First-principles data

With r²SCAN+rVV10, we obtain for a full inhibitor layer of butyl(dimethylamino)dimethylsilane (bound by SiMe2(nBu)(NMe2) → SiC8H20N* + ½ H2) on clean copper (111) surface (inhibitor coverage 1.3 nm⁻² (molecules), 1.48 nm² cell) a vacuum level relative to the Fermi level, E_vac − E_F of 3.42 eV.